Simulation summary

When a free-standing (100) film of 8 cation layers cut from tetragonal (P42/nmc) HfO2 (indexed on a 3.6 × 3.6 × 5.2 Å cell, with 1 × (O replaced by 2 F) on each face per 37 Å² cell) is calculated with r2SCAN+rVV10 (remark: not checked against measurements; it may have no barrier to the lower form; only metastable), the d_1,2 (cation layers numbered from the surface, mean of both surfaces) is 1.475 Å, the d_2,3 (cation layers numbered from the surface, mean of both surfaces) is 1.999 Å, the d_3,4 (cation layers numbered from the surface, mean of both surfaces) is 1.667 Å and the d_4,5 (cation layers numbered from the surface, mean of both surfaces) is 1.887 Å.